Calculated properties

DFT (r2SCAN) run on Cu2Ga2Sc (Immm, No. 71) finished: 44 component of the elastic stiffness tensor in Voigt notation = 61.4 GPa, 55 component of the elastic stiffness tensor in Voigt notation = 76.1 GPa, 66 component of the elastic stiffness tensor in Voigt notation = 69.7 GPa